Calculated properties

Within HSE06 fit to orders, Monte Carlo, MnGeO4 (Pmma) (transition: Curie) (remark: from a model that lacks a coupling along its rows) is found to have a Curie temperature by the fit to orders in HSE06 of 22 K.
Within HSE06 fit to orders, Monte Carlo, Cr2Se2S (Pbcn) (couplings: orders-hse06, transition: Curie, tesla: 5) is found to have a Curie temperature by the fit to orders in HSE06 of 355 K.